Compound, Symmetry, Method, Remark, Enthalpy of formation [eV/atom]
LuCuNiGe2, I-4m2, WC, doubtful: it includes the strain energy of another functional's geometry, -0.57
Nb2Pt2Se5Te3, P3m1, r²SCAN+D3(BJ), doubtful: it includes the strain energy of another functional's geometry, -0.58